bare cubic TaN(100), distorted, surface Ta atom (bonded to 5 N, and to O of the adsorbate; 0.3 Å below the adsorbate-free surface's top heavy atom; one of 2 alike) beside intact adsorbed MoO2Cl2, coverage 0.65 per nm² by r2SCAN on r2SCAN+rVV10 geometries (remark: the thin slab distorts; the surface is metastable, as it has a lower form) => ground-state Bader charge of Ta 2.11 e, final-state Bader charge of Ta, including the core-hole charge 1.71 e